Calculated properties

With r2SCAN+rVV10, we obtain for Rb2Ag2PaSe4 (space group C2/m) a volume of 28.1 Å3/atom.
With r2SCAN+rVV10, we obtain for Sr6Sb3P (space group P21/c) a number of electrons in occupied 5s states per Sb atom of 1.8, an occupied Sb 5s band center relative to the valence band maximum of -7.78 eV, a number of electrons in occupied 5p states per Sb atom of 4.9, an occupied Sb 5p band center relative to the valence band maximum of -0.87 eV, a number of electrons in occupied 3p states per P atom of 5.0 and an occupied P 3p band center relative to the valence band maximum of -1.18 eV.